First-principles data

Crystal & Symmetry & Functional & E_f [eV atom⁻¹] \\
\hline
vanadium(III) oxyfluoride (VOF) & Pnma & HSE06 & -3.02 \\